First-principles data

Compound & Symmetry & Functional & k²_max (thickness-shear mode) [%] & Largest thin-film piezoelectric coefficient e$_{31}$,f [C/m2] & Energy harvesting figure of merit in the optimum orientation [GPa] \\
\hline
ordered Hg$_{0.25}$Zn$_{0.75}$Te & Pmn2$_{1}$, no. 31 & r2SCAN+rVV10 and r2SCAN & 0.1 & 0.04 & 0 \\
Ba$_{2}$MgGe$_{2}$O$_{7}$ & P$\bar{4}$2$_{1}$m, no. 113 & r2SCAN meta-GGA & 0.7 & 0.16 & 0.4 \\
BaGaON & Pca2$_{1}$, no. 29 & r2SCAN meta-GGA & 1.4 & 0.65 & 1.4 \\
Ag2ZnSnS4 & I-42m & r2SCAN meta-GGA & 3.0 & 0.30 & 1.0 \\
DyAgTe2 & P-421m & r2SCAN+rVV10 and r2SCAN & 2.4 & 0.61 & 2.5 \\
CdAlSbS & R3m, no. 160 & r2SCAN+rVV10 and r2SCAN & 0.4 & 0.17 & 0.3 \\
Cu$_{3}$NbSe$_{3}$S & R3m, no. 160 & r2SCAN meta-GGA & 1.1 & 0.15 & 0.34 \\
lanthanum rhodium telluride LaRhTe & F$\bar{4}$3m, no. 216 & r2SCAN+rVV10 and r2SCAN & 0.5 & 0.24 & 0.29 \\